We ran rev-vdW-DF2 on orthorhombic CoB (#62) and found that its DOS within ~0.2 eV of EF is 0.217 states/eV per atom.

We ran vdW-DF3-opt1 on rhombohedral Ti2GaO (#160) and found that its DOS within ~0.2 eV of EF is 0.683 states/eV per atom and its mean Fermi velocity ⟨vF⟩ is 2.004 10⁵ m/s.

We ran LDA on tetragonal TiCoPdGa (#119) (at 4 GPa) and found that its DOS within ~0.2 eV of EF is 0.477 states/eV per atom and its mean Fermi velocity ⟨vF⟩ is 1.920 10⁵ m/s.

We ran LDA on trigonal HfTiN (#156) and found that its DOS within ~0.2 eV of EF is 1.008 states/eV per atom and its mean Fermi velocity ⟨vF⟩ is 2.320 10⁵ m/s.

We ran PBEsol on cubic CrMn2Ni (#225) (+3.6% biaxial strain in the (001) plane, other dimensions held) (remark: doubtful) and found that its DOS within ~0.2 eV of EF is 1.173 states/eV per atom, its mean Fermi velocity ⟨vF⟩ is 2.094 10⁵ m/s, its spin polarization near EF is -38.10 %, its largest atomic spin magnetic moment is 2.716 μ_B, its energy relative to the unstrained structure is 29.38 meV/atom and its half-trace of the in-plane stress tensor (compression negative) is 10.42 GPa.

When cubic Ni4N (-0.8% biaxial strain in the (001) plane) is calculated with LDA, the DOS within ~0.2 eV of EF is 1.608 states/eV per atom, the spin polarization near EF is -30.47 %, the largest atomic spin magnetic moment is 0.563 μ_B, the energy relative to the unstrained structure is 2.004 meV/atom and the half-trace of the in-plane stress tensor (compression negative) is -4.126 GPa.

When BaGa3Al (I4mm) is calculated with r²SCAN+rVV10+SOC, the DOS within ~0.2 eV of EF is 0.267 states/eV per atom.

When tetragonal NaBaAgVSe4 (#82) is calculated with PBEsol+SOC, the DOS within ~0.2 eV of EF is 0.454 states/eV per atom, the largest atomic spin magnetic moment is 1.074 μ_B and the largest absolute orbital contribution to an atom's magnetic moment is 0.017 μ_B.